Calculated properties

Formula & Space group & Case & Functional & Median speed of heat-carrying phonons along the lowest-κ direction [km/s] & Median lifetime of phonons carrying heat along the worst-conducting direction [ps] \\
\hline
CrMoS4 & P-6m2 & at 600 K & r²SCAN+rVV10 & 1.8 & 41 \\